Calculated properties

When SbSe2S3F (P1) (on the lattice of AsSe2S3F) is calculated with rVV10 (remark: without LO-TO splitting), the maximum zone-center phonon frequency (no LO-TO splitting) is 403 1/cm.